{"compound": "entrance-channel complex of the gas-phase NbCl₅ + CH₃ → NbCl₄ + CH₃Cl abstraction", "system": "S = 1/2", "method": "ωB97X-D3(BJ)", "Nb-Cl internuclear distance for the bond broken in going from reactants to products [Å]": 2.30, "Nb–Cl Mayer BO (bond cleaved in the reaction)": 1.13, "C–Cl separation for the bond created by the reaction [Å]": 3.22, "bond order (Mayer) of the C–Cl bond formed on going from reactants to products": 0.00}